{"compound": "Cu1 Na1 Te1", "space_group": "I41md, no. 109", "method": "DD-r2SCANH with spin-orbit coupling", "excess of the least direct gap over the band gap by DD-r2SCANH [eV]": 0.09}
{"compound": "Al6 Ba16 Cu1 Nb1 S40 Sb8", "space_group": "P1, no. 1", "method": "DD-r2SCANH with spin-orbit coupling", "excess of the least direct gap over the band gap by DD-r2SCANH [eV]": 0.00}
{"compound": "F9 Na1 Sn2", "space_group": "P-3c1, no. 165", "method": "DD-r2SCANH with spin-orbit coupling", "excess of the least direct gap over the band gap by DD-r2SCANH [eV]": 0.00}
{"compound": "B2 RbF", "method": "DD-r2SCANH with spin-orbit coupling", "excess of the least direct gap over the band gap by DD-r2SCANH [eV]": 0.00}
{"compound": "Ga5 La3 O14 Si1", "space_group": "P3, no. 143", "method": "DD-r2SCANH with spin-orbit coupling", "excess of the least direct gap over the band gap by DD-r2SCANH [eV]": 0.01}
{"compound": "Cd1 Cu1 Ga1 S3", "space_group": "Cm, no. 8", "method": "DD-r2SCANH with spin-orbit coupling", "excess of the least direct gap over the band gap by DD-r2SCANH [eV]": 0.00}
{"compound": "O3 W1", "space_group": "R3c, no. 161", "method": "DD-r2SCANH with spin-orbit coupling", "excess of the least direct gap over the band gap by DD-r2SCANH [eV]": 0.04}
{"compound": "Ga2 N4 Sn1 Zn1", "space_group": "Pmn21, no. 31", "method": "DD-r2SCANH with spin-orbit coupling", "excess of the least direct gap over the band gap by DD-r2SCANH [eV]": 0.00}